LaYIrPd (F-43m) | DFT (r2SCAN) | absorption cross section per particle volume (C_abs/V) for a small sphere immersed in water, 400 to 700 nm: 18 μm²/μm³ | absorption cross section per particle volume (C_abs/V) for a small sphere immersed in water, 700 to 1350 nm: 5.8 μm²/μm³